Crystal	Space group	Case	Functional	Remark	Result	experimental value
Cu2Ti2GeSiSb2	P-4m2	-	PET-OMat-S (machine-learned potential)	-	volume 17.1 Å3/atom	-
InLa5Se4	I4/m	-	SG4	-	electronic DOS in a window of about ±0.2 eV centered on the Fermi energy 0.478 states/eV per atom	-
full-Heusler SnFe2Ti	-	-	PET-OMat-S (machine-learned potential)	-	G_VRH 103.0 GPa; Hill-averaged Young's modulus 258.0 GPa; c11 304.0 GPa; c12 109.0 GPa; c44 106.8 GPa; Poisson's ratio from the Hill-averaged bulk and shear moduli 0.253	-
ZrAl2BaO6	P2_1/c	at 2.5 GPa	rigid-ion Morse (force field)	-	volume 13.1 Å3/atom	-
InBPAs	Pmn21	-	DFT-r2SCAN	-	crystallographic density D_x 5.072 g/cm³; average nearest-neighbor distance 2.131 Å; cell parameter a 3.719 Å; b-axis lattice constant 7.625 Å; cell length c 5.346 Å; mean bond length between the B site and its 4 nearest neighbours 2.122 Å	-
Hf2S3	C2/m	-	WC	-	volume 19.2 Å3/atom	-
α2-trititanium aluminide	-	-	DFT-r2SCAN	-	cell parameter a 5.746 Å; cell length c 4.631 Å; crystallographic density D_x 4.278 g/cm³; average nearest-neighbor distance 2.809 Å; min. Ti–1NN distance 2.804 Å; distance from Ti to its farthest first-shell neighbor 2.942 Å	a = 5.78, c = 4.63 Å (DO19), density 4.2 g/cm³
PbRuLa3	Pm-3m	-	PBEsol+DMFT	-	calculated band gap 0.00 eV	-
Ta5Ti2	I4/mmm	-1.2% biaxial strain in the (100) plane	PET-OMAD-S (machine-learned potential)	-	volume 17.2 Å3/atom	-
Pd3AgNb6	Amm2	-	DFT (LDA)	doubtful: it includes the strain energy of another functional's geometry	enthalpy of formation -0.15 eV atom⁻¹	-
In3MnSr	Pm-3m	+2% uniaxial strain along [001]	MACE-MPA-0+D3(BJ) (machine-learned potential)	-	volume 26.6 Å3/atom	-
ZrTiO4	I-4m2	-	DFT-r2SCAN	-	volume 12.9 Å3/atom	-
tellurium tetrachloride (TeCl4)	I4_1/amd	-	r2SCAN+D3(BJ)	-	crystallographic density D_x 3.054 g/cm³; average nearest-neighbor distance 2.453 Å; cell parameter a 14.90 Å; cell length c 10.55 Å; mean first-shell distance at the Cl site 2.626 Å	TeCl4 (C2/c): density 3.01 g/cm³ (single crystal)
strontium carbide (SrC2)	C2/m	-	DFT-PBEsol	doubtful	hole effective mass m_h* harmonically averaged over directions 2.851 m₀	-
MgB2Se4	I4/m	-	SevenNet-l3i5 (machine-learned potential)	-	lowest q = 0 optical phonon frequency ν_opt (minus sign if imaginary) 57.72 cm⁻¹	-
ZnRhCa2O6	C2/m	-	MGGAC	-	magnetic moment per atom 0.30 μ_B/atom	-
Ga2NP	Pmma	-	rev-vdW-DF2	doubtful: the cells may differ in a second way, such as a distortion that only some of them made, so their differences needn't come from the stated change	electronic DOS in a window of about ±0.2 eV centered on the Fermi energy 0.102 states/eV per atom	-
chalcopyrite CuBSe2	-	+0.5% biaxial strain in the (100) plane	DFT-PBEsol	-	electron effective mass m* 0.42 m₀	-
Sr4Ni3P	Pmm2	-	DFT-PBEsol	-	electronic DOS in a window of about ±0.2 eV centered on the Fermi energy 0.562 states/eV per atom	-
CuCaO2	Cmmm	-1.5% biaxial strain in the (010) plane	DFT-PBEsol	-	volume 11.3 Å3/atom	-
InZnLa	P6_3mc	-	DFT-HSE06	doubtful: it includes the strain energy of another functional's geometry	enthalpy of formation -0.61 eV atom⁻¹	-
LiBGeS4	I-4	I-4 order with 78% unlike pairs	PET-OMat-S+D3(BJ) (machine-learned potential)	-	volume 18.1 Å3/atom	-
Pt9Pd3Sc2Mg2	Cm	Cm order with 33% unlike pairs	r2SCAN+SOC	doubtful: it includes the strain energy of another functional's geometry	enthalpy of formation -0.80 eV atom⁻¹	-
V2Se	P4/nmm	+1.6% uniaxial strain along [001]	DFT (LDA)	-	calculated band gap 0.00 eV	-
VTiHf2O8	Pmmm	-	DFT-r2SCAN	doubtful: the run may have ended in a false, metastable or unconverged electronic or spin state	enthalpy of formation -3.38 eV atom⁻¹	-
AsTe	Fm-3m	+1% uniaxial strain along [001], other dimensions held	DFT-r2SCAN	-	average nearest-neighbor distance 2.952 Å; min. As–1NN distance 2.952 Å; distance from As to its farthest first-shell neighbor 2.981 Å	-
Ni2CoMoSi5	Imm2	+2% biaxial strain in the (100) plane, other dimensions held	DFT-r2SCAN	-	electronic DOS in a window of about ±0.2 eV centered on the Fermi energy 0.526 states/eV per atom; E_strain 13.40 meV per atom; mean in-plane stress (negative in compression) 7.847 GPa	-
InHgAgTe3	Cm	-	DFT-r2SCAN	-	volume 34.6 Å3/atom	-
Zn2Sb2O7	C2/m	-1.2% uniaxial strain along [001]	DFT-r2SCAN	doubtful: the cell may not be fully relaxed	electron effective mass m* 0.29 m₀	-
Zr2PdNi3In2	P-4m2	-	DFT (LDA)	-	calculated band gap 0.00 eV	-
Ga5In2As7	R3m	-	DFT-r2SCAN	-	calculated lowest direct band-gap energy E_dir 0.261 eV	-
Ti2SiCrC4	P3m1	-	MACE-MPA-0 (machine-learned potential)	-	G_VRH 52.07 GPa; Hill-averaged Young's modulus 138.7 GPa; c11 240.2 GPa; c12 127.8 GPa; c13 97.47 GPa; c33 154.6 GPa	-